Computed values

With r2SCAN, we obtain for a boron interstitial (B_i) in Si3Ti5 [P6_3/mcm] (most stable position, B coordination: 6 Ti) a shortest boron-titanium distance of 2.24 Å and a d(B–nearest ideal Ti site) of 2.26 Å.